First-principles data

Pt12AuSb3 in P4/mmm, Fe substituting for Pt (site 1 of 5), 1 in 24
functional: r2SCAN
substitutional energy: -0.53 eV

tetragonal Ru$_{5}$Pt$_{4}$ in I4/mmm, tetragonal, Cu on the Pt site, 1/12 substitution
functional: PBEsol
substitutional energy: 0.79 eV

orthorhombic Co$_{2}$PtCu$_{5}$ in Cmmm, orthorhombic, Zn on the Co site (next to 2 Co and 10 Cu), 1/8 substitution
functional: HSE06
remark: doubtful
substitutional energy: 0.00 eV

hexagonal GaTe in P63/mmc, Ir substituting for Te, 1 in 16
functional: rev-vdW-DF2
remark: doubtful: it includes the strain energy of another functional's geometry
substitutional energy: 3.00 eV

LaIrAl2 in R3m, Ni substituting for Al (site 2 of 2), 1 in 16
functional: HSE06
substitutional energy: 0.55 eV

LaYOs4 in F-43m, Sr substituting for Y, 1 in 4
functional: AM05
remark: doubtful: it includes the strain energy of another functional's geometry
substitutional energy: 1.96 eV

tetragonal Mg$_{3}$TiRh$_{4}$ in P4/mmm, tetragonal, Cu on the Rh site, 1/16 substitution
functional: MACE-MPA-0 (machine-learned potential)
substitutional energy: 1.00 eV

trigonal TiSn$_{3}$S$_{7}$Te in P3m1, trigonal, Se on the S site (site 2 of 7), 1/21 substitution
functional: rVV10
substitutional energy: 0.41 eV

monoclinic Bi$_{2}$Se$_{3}$O$_{10}$ in C2/c, monoclinic, Ni on the Se site (3-fold site), 1/6 substitution
functional: HSE06
remark: doubtful: it includes the strain energy of another functional's geometry
substitutional energy: 2.66 eV

monoclinic Sr$_{3}$Ga$_{2}$As$_{4}$ in C2/c, monoclinic, Y on the Sr site (6-fold site), 1/12 substitution
functional: PET-MAD-S 1.6+D3(BJ) (machine-learned potential)
substitutional energy: -0.22 eV

Bi2Te3-type In$_{2}$Te$_{3}$, Cd on the In site, 1/14 substitution
functional: LDA
remark: doubtful: it includes the strain energy of another functional's geometry
substitutional energy: 0.33 eV

hexagonal Ni$_{2}$Si in P$\bar{6}$2m, hexagonal, In on the Si site (11-fold site), 1/9 substitution
functional: r2SCAN+rVV10
substitutional energy: 1.93 eV

triclinic Sn$_{3}$S$_{3}$Se$_{2}$Te in P1, triclinic, Sb on the Te site, 1/4 substitution
functional: PET-OMat-S+D3(BJ) (machine-learned potential)
substitutional energy: 0.43 eV

tetragonal Ta$_{6}$Mo in I4/mmm, tetragonal, Sn on the Ta site (site 2 of 3), 1/30 substitution
functional: HSE06
substitutional energy: -0.56 eV

tetragonal PdNiGe in P4/nmm, tetragonal, Al on the Pd site, 1/8 substitution
functional: LDA
remark: doubtful: it includes the strain energy of another functional's geometry
substitutional energy: 1.56 eV

PtPd9Au2 in P4/mmm, Cu substituting for Pd (site 2 of 4), 1 in 18
functional: r2SCAN+rVV10+SOC
remark: doubtful: it includes the strain energy of another functional's geometry
substitutional energy: -0.17 eV

Zr3NbTe8 in R-3m, Sb substituting for Nb, 1 in 4
functional: rVV10
substitutional energy: 1.21 eV

tetragonal CaAu$_{6}$Ge$_{2}$ in P4/mmm, tetragonal, Pd on the Au site (12-fold site), 1/24 substitution
functional: PET-OMat-S (machine-learned potential)
substitutional energy: -0.06 eV

hexagonal Zr$_{3}$AlN$_{2}$ in P6$_{3}$/mmc, hexagonal, Hf on the Zr site (6-fold site), 1/24 substitution
functional: optPBE-vdW
substitutional energy: -0.04 eV

tetragonal AuCu$_{2}$Zn in I4/mmm, tetragonal, In on the Au site, 1/8 substitution
functional: r2SCAN+D3(BJ)-ATM
remark: doubtful
substitutional energy: 0.60 eV

orthorhombic Mg$_{3}$Pb$_{5}$S$_{8}$ in Amm2, orthorhombic, Be on the Mg site (site 1 of 2), 1/6 substitution
functional: LAK
remark: doubtful: it includes the strain energy of another functional's geometry
substitutional energy: 1.48 eV

hexagonal Mg$_{9}$Si$_{5}$ in P6$_{3}$/m, hexagonal, Sn on the Mg site (4-fold site), 1/18 substitution
functional: r2SCAN
substitutional energy: 1.47 eV

In3AlP2Sb2 in Pm, Sn substituting for P (next to 1 Al and 3 In), 1 in 8
functional: HSE06
substitutional energy: 1.71 eV

trigonal Cu$_{2}$Al$_{3}$ in P$\bar{3}$m1, trigonal, Li on the Al site (6-fold site), 1/18 substitution
functional: PBEsol
remark: doubtful
substitutional energy: -0.61 eV

hexagonal Nb$_{4}$ZnC$_{2}$P in P$\bar{6}$m2, hexagonal, Ga on the Zn site, 1/4 substitution
functional: optB88-vdW
remark: doubtful: it includes the strain energy of another functional's geometry
substitutional energy: -0.63 eV

hexagonal SrTa$_{4}$O$_{11}$ in P6$_{3}$22, hexagonal, Sc on the Ta site (site 1 of 2), 1/8 substitution
functional: HSE06
remark: doubtful: it includes the strain energy of another functional's geometry
substitutional energy: 5.52 eV

chalcopyrite ZnGeAs$_{2}$ in I$\bar{4}$2d, tetragonal, Bi on the As site, 1/16 substitution
functional: PBEsol
substitutional energy: 0.96 eV

monoclinic Ti$_{3}$Nb$_{2}$C$_{4}$ in C2/m, monoclinic, B on the C site (next to 1 Nb and 5 Ti), 1/12 substitution
functional: PBEsol
substitutional energy: 1.01 eV

monoclinic InAl$_{2}$P$_{2}$Sb in Cm, monoclinic, Se on the P site (next to 3 Al and 1 In), 1/12 substitution
functional: WC
remark: doubtful: it includes the strain energy of another functional's geometry
substitutional energy: 0.41 eV

rock-salt InP in Fm-3m, Zr substituting for In, 1 in 16
functional: PBEsol
substitutional energy: -2.10 eV

hexagonal Bi$_{2}$Ge$_{3}$O$_{9}$ in P6$_{3}$/m, hexagonal, Re on the Bi site, 1/4 substitution
functional: r2SCAN+rVV10
substitutional energy: 3.86 eV

chalcopyrite ZnSnAs$_{2}$ in I$\bar{4}$2d, tetragonal, Fe on the Zn site, 1/8 substitution
functional: PBEsol
remark: doubtful
substitutional energy: 1.31 eV